LiMnAu4Zn2 intermetallic (P4/mmm, tetragonal); r²SCAN (remark: not the ground state); density of states N(E) averaged over approximately E_F ± 0.2 eV 0.293 states/eV per atom; spin polarisation in the vicinity of the Fermi level -8.89 %; largest local magnetic moment (spin contribution) 4.147 Bohr magnetons
Lu4Co2NiZn intermetallic (R-3m, rhombohedral); r²SCAN; density of states N(E) averaged over approximately E_F ± 0.2 eV 0.679 states/eV per atom; Voigt–Reuss–Hill shear modulus 48.66 GPa; VRH Young's modulus 125.7 GPa; elastic tensor component C11 164.9 GPa; elastic tensor component C12 70.34 GPa; elastic tensor component C13 66.48 GPa
titanium chromium nitride (Ti4CrN5) (R-3m, rhombohedral), in the Hf4CrN5 lattice; PBEsol; density of states N(E) averaged over approximately E_F ± 0.2 eV 0.499 states/eV per atom; spin polarisation in the vicinity of the Fermi level -0.23 %; largest local magnetic moment (spin contribution) 2.316 Bohr magnetons
cobalt zinc gallium nitride (Co4ZnGaN2) (P-6m2, hexagonal); r²SCAN; density of states N(E) averaged over approximately E_F ± 0.2 eV 0.425 states/eV per atom
WNb intermetallic (R-3m, rhombohedral); SCAN; density of states N(E) averaged over approximately E_F ± 0.2 eV 1.075 states/eV per atom; average band velocity magnitude at E_F 5.173 10⁵ m/s
Au6InSb (Pmm2), -1.5% uniaxial strain along [100]; HSE06 (remark: doubtful: the k-mesh, or the interpolation on it, may be too coarse); density of states N(E) averaged over approximately E_F ± 0.2 eV 0.259 states/eV per atom
titanium manganese telluride (TiMnTe4) (P-3m1, trigonal); MGGAC; density of states N(E) averaged over approximately E_F ± 0.2 eV 0.446 states/eV per atom; spin polarisation in the vicinity of the Fermi level 57.60 %; largest local magnetic moment (spin contribution) 3.677 Bohr magnetons
TiCo7 (Fm-3m), -2.25% biaxial strain in the (001) plane, other dimensions held; r²SCAN (remark: doubtful); density of states N(E) averaged over approximately E_F ± 0.2 eV 0.681 states/eV per atom; spin polarisation in the vicinity of the Fermi level -73.88 %; largest local magnetic moment (spin contribution) 2.066 Bohr magnetons
RhSn2 intermetallic (I4/mcm, tetragonal), (001) plane strained biaxially by -1%; PBEsol; density of states N(E) averaged over approximately E_F ± 0.2 eV 0.400 states/eV per atom; ⟨σ_∥⟩ (tension positive) -2.459 GPa
Pt2CuAl intermetallic (P4/mmm, tetragonal); LDA; density of states N(E) averaged over approximately E_F ± 0.2 eV 0.181 states/eV per atom; average band velocity magnitude at E_F 6.185 10⁵ m/s
PtLi7 intermetallic (Fm-3m, cubic), (001) plane strained biaxially by +1%; LDA (remark: doubtful: the k-mesh, or the interpolation on it, may be too coarse); density of states N(E) averaged over approximately E_F ± 0.2 eV 0.344 states/eV per atom
titanium molybdenum sulfide (TiMo2S6) (P-31m, trigonal), in the TiSn2S6 lattice; LDA; density of states N(E) averaged over approximately E_F ± 0.2 eV 1.035 states/eV per atom; largest local magnetic moment (spin contribution) 0.000 Bohr magnetons